{"formula": "Tl2Cu(SeO3)2", "sg": "C2/m", "xc": "HSE06", "calculated energy band gap [eV]": 2.83}
{"formula": "Rb₆BrCl₂F₃", "sg": "No. 12", "xc": "r2SCAN+rVV10", "n(Rb 4p) per atom summed over filled states": 6.0, "rubidium 4p band centre (filled states only, valence band top at zero) [eV]": -8.80, "n(Br 4p) per atom summed over filled states": 5.8, "bromine 4p band centre (filled states only, valence band top at zero) [eV]": -0.47, "n(Cl 3p) per atom summed over filled states": 5.8, "chlorine 3p band centre (filled states only, valence band top at zero) [eV]": -0.87}
{"formula": "CaFeInO₄", "sg": "No. 63", "xc": "r2SCAN+U", "electron effective mass me* along the a direction [m_0]": 0.49, "me* along b [m_0]": 0.50, "me* along c [m_0]": 0.50}
{"formula": "Tl₃NiCl₆", "sg": "No. 14", "xc": "r2SCAN+U+rVV10", "formation energy per atom [eV atom⁻¹]": -1.02}
{"formula": "In(O₂)F₄", "sg": "No. 12", "xc": "r2SCAN+rVV10", "incompressibility [GPa]": 76}
{"formula": "Na₂Ni(CN)₄·3H₂O", "sg": "No. 2", "xc": "r2SCAN+SOC", "SOC-induced valence-band spin splitting [meV]": 0.00, "coefficient α of the SOC-induced valence-band spin splitting [eV Å]": 0.00, "spin-splitting energy ΔE (CB) [meV]": 0.00, "linear spin-splitting coefficient of the conduction band [eV Å]": 0.00}
{"formula": "Sr₂Pd₃Sn₄", "sg": "No. 69", "xc": "r2SCAN", "Fermi-level density of states g(EF) in the presence of SOC [per eV per atom]": 0.48}
{"formula": "C₇H₁₄BrNO", "sg": "No. 2", "xc": "r2SCAN+rVV10", "DOS effective mass md* of the conduction band [m_0]": 6.5, "Nc at 300 K [per cm³]": 4.2e+20, "gap to the next-higher conduction band [eV]": 0.07, "effective mass of a hole (m*h) [m_0]": 6.3, "density-of-states mass md* for holes [m_0]": 14, "effective density of states in the valence band at 300 K [per cm³]": 1.3e+21}
{"formula": "Mg₂PtAl₆", "sg": "No. 164", "xc": "r2SCAN", "Vzz at the Mg nucleus [×10²¹ V/m²]": 0.66, "(Vxx − Vyy)/Vzz at the Mg site": 0.00, "absolute value of the nuclear quadrupole coupling constant of magnesium [MHz]": 3.16, "maximum magnesium nuclear quadrupole resonance (NQR) frequency [MHz]": 0.948, "Vzz at the Al nucleus [×10²¹ V/m²]": 1.12, "(Vxx − Vyy)/Vzz at the Al site": 0.57}
{"formula": "ScHf₂Rh", "sg": "No. 71", "xc": "r2SCAN", "Im ε_inter at ħω = 0.5 eV": 65, "Im ε_inter at ħω = 0.75 eV": 43, "Im ε_inter at ħω = 1 eV": 39, "Im ε_inter at ħω = 1.25 eV": 29, "Im ε_inter at ħω = 1.5 eV": 23, "Im ε_inter at ħω = 2 eV": 20}
{"formula": "Y₂Zr₃Ni₄", "sg": "No. 14", "xc": "r2SCAN", "average QTAIM atomic volume of Y [Å3]": 16.5, "average QTAIM atomic volume of Zr [Å3]": 16.4, "average QTAIM atomic volume of Ni [Å3]": 22.2}
{"formula": "Ba₃Mg₇In₂", "sg": "No. 10", "xc": "r2SCAN", "Ba 5d partial density of states at the Fermi level per eV per Ba atom": 0.99, "In 5s partial density of states at the Fermi level per eV per In atom": 0.021, "In 5p partial density of states at the Fermi level per eV per In atom": 0.74}
{"formula": "Zr4Fe2In5", "sg": "P2/m", "xc": "r2SCAN", "C11 [GPa]": 157, "C12 [GPa]": 60.1, "C13 [GPa]": 59.6, "C22 [GPa]": 150, "C23 [GPa]": 61.3, "C33 [GPa]": 180}
{"formula": "Rh₃CuAl₄", "sg": "No. 47", "xc": "r2SCAN", "average QTAIM atomic volume of Rh [Å3]": 22.2, "average QTAIM atomic volume of Cu [Å3]": 16.5, "average QTAIM atomic volume of Al [Å3]": 5.6}
{"formula": "Sc₅MnIr₆", "sg": "No. 71", "xc": "r2SCAN", "volume [A^3/atom]": 16.1}
{"formula": "EuMg₂Cu₉", "sg": "No. 194", "xc": "r2SCAN", "nearest-neighbour spacing d(Cu–Cu) [angstrom]": 2.44, "minimum magnesium–copper bond distance d_min [angstrom]": 2.85, "minimum europium–copper bond distance d_min [angstrom]": 2.90}
{"formula": "Ti₅Pd₄In", "sg": "No. 47", "xc": "r2SCAN", "plasma frequency [eV]": 3.62, "r.m.s. Fermi speed [×10⁵ m/s]": 3.22, "ρ0λ product [×10⁻¹⁶ Ω m²]": 13.0, "minimum plasma frequency [eV]": 2.71, "highest plasma frequency ωp in any direction [eV]": 4.38, "resistivity scaling figure of merit ρλ for the best axis [×10⁻¹⁶ Ω m²]": 9.14}
{"formula": "Y₅Ir₄Pd", "sg": "No. 123", "xc": "r2SCAN", "magnetic moment [μB per atom]": 0.02}
{"formula": "KTlZrTe3", "sg": "P21/m", "xc": "r2SCAN+rVV10 shifted to the HSE06 gap", "b-axis refractive index at 589 nm": 2.75, "refractive index at 589 nm in a direction 29° from the a axis": 3.24, "refractive index (589 nm, 34° from c)": 3.49}
{"formula": "C₄H₄Br₂O₂", "sg": "No. 61", "xc": "r2SCAN+rVV10", "Bader partial charge averaged over C sites [e]": 0.50, "Bader partial charge averaged over H sites [e]": 0.13, "Bader partial charge averaged over O sites [e]": -1.16, "Bader partial charge averaged over Br sites [e]": -0.11}
{"formula": "SrGaSn2", "sg": "C2/c", "xc": "r2SCAN", "n(Ga 4s) per atom summed over filled states": 1.2, "occupied Ga 4s band centre relative to EF [eV]": -6.28, "n(Ga 4p) per atom summed over filled states": 2.3, "occupied Ga 4p band centre relative to EF [eV]": -3.16, "n(Sn 5s) per atom summed over filled states": 1.5, "occupied Sn 5s band centre relative to EF [eV]": -6.89}
{"formula": "Cr(PO₄)(OH)", "sg": "No. 2", "xc": "r2SCAN+U", "plasma frequency [eV]": 0.25, "r.m.s. Fermi speed [×10⁵ m/s]": 0.86, "ρ0λ product [×10⁻¹⁶ Ω m²]": 743, "minimum plasma frequency [eV]": 0.16, "highest plasma frequency ωp in any direction [eV]": 0.34, "resistivity scaling figure of merit ρλ for the best axis [×10⁻¹⁶ Ω m²]": 447}
{"formula": "Y4NiIr3", "sg": "Pmmm", "xc": "r2SCAN", "plasma frequency [eV]": 4.83, "r.m.s. Fermi speed [×10⁵ m/s]": 6.63, "ρ0λ product [×10⁻¹⁶ Ω m²]": 14.6, "minimum plasma frequency [eV]": 4.09, "highest plasma frequency ωp in any direction [eV]": 5.31, "resistivity scaling figure of merit ρλ for the best axis [×10⁻¹⁶ Ω m²]": 12.1}
{"formula": "Cd₃GeSe₂F₆", "sg": "No. 12", "xc": "HSE06", "calculated smallest valence-to-conduction band separation at the same k-point [eV]": 3.13, "calculated fundamental gap including spin–orbit effects [eV]": 3.02}